Calculated properties

According to r²SCAN+rVV10, a Hf atom (bonded to 4 Cl, and to 2 O of the surface) of intact adsorbed HfCl4 on Ge(100)(2×1) with 0.5 ML OH and 0.5 ML H paired on each dimer, with OH confined to one side of the row (surface coverage 0.78 nm⁻²) (remark: at best metastable, as a reacted form is lower) has a smallest bonded Hf–Cl distance of 2.34 Å, a longest Hf-Cl bond distance of 2.43 Å, a smallest r(Hf–O) to a substrate atom of 2.26 Å, a longest Hf–O bond length to the surface of 2.29 Å and a z coordinate relative to the highest non-hydrogen atom of the slab without adsorbate of 1.4 Å.
According to DD-r²SCAN, a pair made of Si-site Al and an interstitial H atom in Si2N2O (Cmc2_1, no. 36) (most stable configuration of each charge state) (remark: the pair may not be bound; not checked against measurements) has a relaxation volume (charge state -2, electron reservoir at the VBM) of 13.0 Å³, a defect relaxation volume in charge state -2 at EF = E_CBM of -7.3 Å³, a linear strain dependence of the formation energy under in-plane biaxial tension on (001), defect charge -2, Fermi level pinned at the valence band edge of -171 meV/% and a dE_f/dε (uniaxial stress ∥ [100], tensile ε > 0, q = -2, EF = E_VBM) of -112 meV/%.